Calculated properties

crystal, symmetry, case, theory, remark, result
HfSiO4, I41/amd, "vacancy of Hf, net spin 1 μB at charge -3 and 0 μB at charge -4", HSE06, "one charge is never the lowest (negative U); the carrier changes its orbital on the way; such barriers missed their lab check, and real ones can be far lower", "ΔEb for electron capture, q = -3 (classical, from potential energy curves along the configuration coordinate) 2.47 eV; Eb (Marcus), hole capture, q = -4 0.11 eV"
the aqueous oxidation of the Si-Si bond of Si(SiH3)2(OH)-SiH3 (a cluster model of silicon) by HO2⁻, -, "4 further explicit waters, etchant at 1 mol/L, multistep oxidation", r2SCAN-D4/SMD//B3LYP-D4, this method missed its lab check, Gibbs free energy barrier at 25 °C (largest rise from the reactants or any preceding minimum) 39.8 kJ mol⁻¹; common logarithm of the transition-state theory (TST) rate per bond per second in 1 molar etchant at 25 °C 5.8
rock salt Al0.67Sc0.33N with Si on 6.25% of the cation sites and compensating vacancies on 2.08% of the cation sites, -, "stress-free, one quasi-random Al28Sc16Si3N48 cell", r2SCAN+rVV10, -, effective coordination of N atoms 5.5; average bond length lav of N 2.077 Å
homonuclear pair of neutral phosphorus atoms in isolation, -, "lowest state found, referenced to the free atoms", scalar-relativistic MP2, not checked against measurements, energy relative to the separated atoms at R = 0.4 Å 1110.0 eV; energy relative to the separated atoms at R = 0.45 Å 812.7 eV; energy relative to the separated atoms at R = 0.5 Å 598.4 eV; energy relative to the separated atoms at R = 0.6 Å 342.7 eV; energy relative to the separated atoms at R = 0.7 Å 210.7 eV; energy relative to the separated atoms at R = 0.8 Å 136.8 eV
the aqueous equilibrium [Pd(OH)2(H2O)4]²⁺ ⇌ [Pd(OH)3(H2O)3]⁺ + H⁺, -, -, LC-ωPBE-D3(BJ)/SMD//B3LYP-D4 with no outer waters and a literature proton hydration energy, the same calculation in ωB97M-V/SMD missed its lab check; the method's mean absolute error on like measurements is 4.1 log units, pK_a at 25 °C -7.2
aminated m-HfO2(001) (3.8 μ-NH2 and 3.8 μ-OH per nm²), -, "reaction NH2* + aniline → NHPh* + NH3, cell footprint 1.06 nm², gas pressure set to 10 Pa", transition-state theory on rev-vdW-DF2//r2SCAN+rVV10, this method missed its lab check on sticking probabilities; the slab has a lower form, "log10 of the net turnover frequency in s⁻¹ at 150 °C, neglecting competing reactions -0.8; log10 of the net turnover frequency in s⁻¹ at 250 °C, neglecting competing reactions -0.8; log10 of the net turnover frequency in s⁻¹ at 350 °C, neglecting competing reactions -0.7; log10 of the net turnover frequency in s⁻¹ at 450 °C, neglecting competing reactions -0.7"
a-InGaZnO4:O_i, -, "site relaxing to a peroxide at q = 0, with O–Ga = 1.84 Å and O–In = 2.18 Å on one O, O–Zn = 1.98 and 2.02 Å on the other", DD-PBE0, "a learned potential made the glass; not checked against measurements, and a related check on crystals missed; a single hole may be bound too weakly; one site in one model", effective U of the defect -0.71 eV
gaseous IF4, -, name: iodine tetrafluoride, B2GP-PLYP-D3(BJ)//ωB97X-D3(BJ), not checked against measurements, VIE 11.40 eV; adiabatic ionization energy 9.73 eV; vertical first electron affinity 3.44 eV; adiabatic electron affinity (AEA) 4.82 eV; vertical detachment energy of the anion 5.23 eV
clean Cu(111), -, "intact adsorbed CH3, adsorbate coverage of 1.14 per nm²", r2SCAN on r2SCAN+rVV10 geometries, -, post-adsorption work function φ 4.48 eV
hexagonal TaSi2, "P6_222, hexagonal", "Si-site F at a (0001) planar stacking fault (SF), 1/6[2-1-10] translation across the fault plane", PBEsol on r2SCAN geometries, not checked against measurements; a lower structure may be missing, segregation energy at the site closest to the fault plane (negative = bound) -0.378 eV
"NH2/NH-terminated amorphous Si3N4 (4.3 NH2/nm², 4.3 NH/nm²)", -, "reaction [C5HF6O2]* + HfCl4 → Cl* + [C5HF6O2]HfCl3 at a full inhibitor layer of hexafluoroacetylacetone (enol) (bound by Hhfac + NH2* → C5HO2F6* + NH3; 1.7 per nm²), less one molecule per cell,, supercell area of 1.16 nm²", r2SCAN+rVV10, not checked against measurements; its edge-sharing tetrahedra may be unusually reactive; one patch of a glass that a learned potential made; other bonds change too; the slab has a lower form, ΔEr for forming the adsorbed products from the non-interacting reactants -1.29 eV; energy of the separated products relative to the separated reactants -0.04 eV
an extra Ba atom in organosilicate glass (SiCOH) with CH2 as a quarter of its bridges, -, "charge +2, mean over cells", r2SCAN+rVV10 on r2SCAN geometries, not checked against measurements; the glass is a bond-switching model, migration barrier over 10 Å from the lowest-energy site 1.62 eV
gaseous In(NH3)⁻, -, "triplet, in loosely held pieces, anion of: ammineindium", B2GP-PLYP-D3(BJ)//ωB97X-D3(BJ), "the singlet is spin-contaminated, so the true gap is probably about twice this", "singlet–triplet splitting ΔEST (singlet minus triplet, no ZPE) 0.14 eV"
"bare silicon (001) wafer surface, 2×1 reconstructed", -, "reaction Si2H6(g) → Si2H5* + H* (dissociative adsorption; Si2H5 goes to the Si atom and H to the As atom) at the two atoms of one dimer (bare Si and bare As), surface supercell of 2.36 nm²", r2SCAN+rVV10, -, "ZPE correction to the activation barrier, relative to the adsorbed state -0.12 eV; zero-point vibrational energy (ZPVE) correction to the TS energy, relative to the separated reactants -0.11 eV; ZPE contribution to the adsorption energy of the precursor state before reaction 0.02 eV"
"cleavage of fluorine from surface-bound SiHF3, with SiHF2 and F both staying adsorbed, on NiSi2(111) terminated by silicon", -, -, harmonic transition-state theory on optB88-vdW//rev-vdW-DF2, the same calculation in rev-vdW-DF2 missed its lab check on barriers, "log10 kf(200 °C) in s⁻¹ 0.2; log10 kf(300 °C) in s⁻¹ 2.2; log10 kf(400 °C) in s⁻¹ 3.6; log10 of the site-normalized backward rate constant in s⁻¹ at unit coverages, 300 °C -1.3; log10 of the reactive uptake coefficient per gas-surface collision at T = 300 °C -10.9"
the Σ65 (740)[001] symmetric tilt grain boundary in fcc Al, -, -, PBEsol, not checked against measurements, W_sep 1.82 J/m²
wurtzite-type AlN with lutetium substituted on 16.7% of the cation sites, -, "(0001) film, εxx = εyy = -2%, single SQS cell (Al40Lu8N48)", LDA, not checked against measurements, a 3.125 Å; cell length c 5.093 Å
"2,2,6,6-tetramethyl-3,5-heptanedione (enol) adsorbed on bare W(110)", -, "molecular adsorption, coverage 0.67 nm⁻²", r2SCAN+rVV10, -, "shortest interfacial C-W bond, adsorbate C to substrate W 2.20 Å; shortest interfacial H-W bond, adsorbate H to substrate W 2.15 Å; shortest interfacial O-W bond, adsorbate O to substrate W 2.00 Å; largest adsorption-induced change in C-O bond length 0.160 Å; largest Δr(C–C) upon adsorption 0.123 Å; largest adsorption-induced change in C-H bond length 0.029 Å"
the gas-phase reaction Al(CH3CH(CH2)CH3)2Br → Al(CH3CH(CH2)CH3)2 + Br, -, -, CCSD(T)//PBE0-D3(BJ), not checked against measurements, ΔrH(298 K) 446.6 kJ mol⁻¹
GaN, -, "gallium-site calcium, -1 charge state, excluding phonon scattering by free carriers, isotropic average", PBEsol (partly with r2SCAN force constants) + T-matrix and Boltzmann transport, the same calculation in r2SCAN missed its lab check on dopants that give free carriers; the defect's scattering is probably a little low, defect density required to reduce the lattice thermal conductivity by 10% at 300 K 1.1e+19 cm^-3; defect density required to reduce the lattice thermal conductivity by 50% at 300 K 1.5e+20 cm^-3
Al(C2H5)Cp adsorbed on Al-terminated γ-TiAl(110), -, -, rev-vdW-DF2, "some starts fell apart, so it may be short-lived", "shortest Al(adsorbate)–Al(surface) bond length 2.61 Å; nearest-neighbour Al_ads–Ti_surf distance 2.65 Å; nearest-neighbour C_ads–Al_surf distance 2.51 Å; r_max(Al–C), adsorbate-internal bonds 2.18 Å; longest C-C bond length in the adsorbate 1.53 Å"
otherwise unpassivated AlN(11-20) surface, -, "reaction H* + H* → H2(g) (recombinative desorption) at two bonded surface atoms (Al-H and N-H), surface supercell of 1.07 nm²", r2SCAN+rVV10, -, "Bader net atomic charge on the reacting N atom, transition state -2.26 e; Bader net atomic charge on the reacting Al atom, transition state 2.48 e"
PSG with a 1:8 P:Si atomic ratio (modeled as Si32P4O74), -, "reaction Si-O + HCl → Si-Cl + H-O of one molecule with one Si-O bond, saddle-point geometry for one typical bond, originally r(Si–O) = 1.63 Å, θ(Si–O–Si) = 156°, CN(attacked Si) = 4 O, CN(leaving O) = 2 Si", r2SCAN+rVV10, the glass is a bond-switching model; the highest of 3 saddles; a higher saddle may lie on the way, distance between the attacked Si and the leaving O 2.49 Å; Si–Cl distance (attacked atom to the molecule's Cl) 2.17 Å; distance between the attacking molecule's chlorine and the transferring hydrogen 2.72 Å; distance of the transferred hydrogen atom from the leaving oxygen atom 0.98 Å
the reaction Al(CH3)2F* → Al(CH3)F* + CH3* on Al-terminated Al3Ti(110), -, -, r2SCAN+rVV10//rev-vdW-DF2, the same calculation in rev-vdW-DF2 missed its lab check; the top lies below the separated reactants or products, activation barrier relative to the adsorbed reactant 0.03 eV; ETS − E(gas-phase reactant) -1.53 eV